DFT results

We ran r2SCAN on a Ga atom (bonded to 4 O; 3.33 Å from the defect) at an O vacancy holding one H (charge -1; as H on metal; the missing O was bonded to 2 In, 1 Ga and 1 Zn; nearest metals Zn at 1.8 Å, In at 1.8 Å, Ga at 1.9 Å, In at 2.7 Å and Ga at 3.3 Å) in amorphous InGaZnO4 (cooled at 270 K/ps) (remark: not checked against measurements; a learned potential made the glass; it may ionize in a larger cell; metals trap two of the electrons, and in HSE06 such forms are almost never as stable as charge +1; includes a lasting rearrangement of the glass; without the cell's charged background, about 0.2 eV higher per unit of positive charge; with the core hole its sign may differ) and found that its initial-state Ga 1s core-level shift (CLS) from the mean Ga binding energy in the defect-free film is -0.02 eV and its initial-state Ga 1s core-level binding energy shift relative to the same atom in the defect-free structure is -0.04 eV.